Simulation summary

When the wolframite NiWO4(001) surface (5.0 Å thin film) is calculated with PBE+U, the maximum spin magnetic moment on a single atom is 1.784 Bohr magnetons.

We ran rev-vdW-DF2 on a 2D sheet of α-GeSe [Pnma] (2L) (remark: doubtful) and found that its electron band mass is 0.17 m_0.

When the trigonal TaWN2(11-20) surface [P3m1] (6.1 Å thin film) is calculated with r2SCAN (remark: doubtful: the gap is so narrow that the bands may be crossed or inverted), the calculated lowest direct bandgap is 0.092 eV.

We ran PBE on a (010)-cut slab of CdHg2Te3 (~14 Å slab cut parallel to {110} of the cubic parent structure, with Se occupying the outermost Te sites) and found that its electron affinity χ is 4.6 eV.

When Pd2PtCo3O6 [C2/m] is calculated with LDA, the average volume per atom is 10 Å3/atom.

We ran rev-vdW-DF2 on hexagonal NbWSe4 [P-6m2] and found that its DOS within ~0.4 eV of EF is 0.429 states/eV per atom.

We ran PBE on monoclinic Pb2SnS2Se [Cm] and found that its closest atom–atom distance is 2.780 Å.

When the orthorhombic CoNi2Si6(110) surface [Immm] (6.2 Å thin film) is calculated with MACE-MPA-0 (machine-learned potential), the surface energy is 1.2 J m⁻².

When the neutral N vacancy (site 1 of 4) in monoclinic GaAlN2 [Cm] (biaxial ε∥ = -3.6% in (100) ({0001} in hexagonal indices), 32 atoms/cell) is calculated with r²SCAN+D4 (remark: doubtful: the moment doesn't fit the electron count, so bands are partly filled on this k-mesh), the total spin magnetic moment of the cell is 0.875 Bohr magnetons and the maximum spin magnetic moment on a single atom is 0.052 Bohr magnetons.

When Mg8O7N [P4/mmm] (far pair) is calculated with SCAN, the total spin magnetic moment of the cell is 2 Bohr magnetons and the maximum spin magnetic moment on a single atom is 0.529 Bohr magnetons.

We ran HSE06@PBE on a 2D sheet of hexagonal BN [P-6m2] (2L) (remark: doubtful) and found that its electron affinity χ is 1.0 eV. In the lab, BN (cubic, F-43m) shows an electron affinity of -0.3 eV.

We ran rev-vdW-DF2 on tetragonal TaNbC2 [P4/mmm] and found that its DOS within ~0.2 eV of EF is 0.328 states/eV per atom and its mean carrier speed at the Fermi energy is 8.683 10⁵ m/s.

When the (100) surface of IrPtGeSi [Pmn21] (7.2 Å film) is calculated with r2SCAN, the surface energy is 1.8 J m⁻².

When orthorhombic CsYCdTe2Se [Cmcm] is calculated with RPBE (remark: doubtful: it includes the strain energy of another functional's geometry), the energy relative to the composition-weighted average of CsYCdSe3 and CsYCdTe3 in their Cmcm forms is 8.180 meV atom⁻¹.

When the (110) surface of TaVRu2 [P4/mmm] (8.3 Å film) is calculated with PBEsol, the surface energy is 2.9 J m⁻².

When the rhombohedral Zn2STe(11-20) surface [R3m] (4.1 Å thin film) is calculated with PBE+D3 (remark: doubtful: it includes the strain energy of another functional's geometry), the surface energy is 0.4 J m⁻².